Simulation summary

r2SCAN+D3(BJ) predicts that WMoSe₄ (Cm, No. 8) (at 2 GPa) (remark: without LO-TO splitting) has a maximum zone-center phonon frequency (no LO-TO splitting) of 346 cm⁻¹.

PBEsol+DMFT gives MoBr6 (R-3) a largest screened d-shell local moment in the paramagnetic phase of 0.090 μB and a maximum instantaneous local moment of a d shell of 1.769 μB.

HSE06+D3(BJ) predicts that Mo₃WS₄Se₄ (P1, No. 1) has a ΔH_mix relative to MoSSe (Cm) and WSSe (Cm) of -1.916 meV per atom.

BLYP predicts that CrNiSe2 (P-31m) (remark: not the ground state) has a net spin moment of 0.69 Bohr magnetons per atom.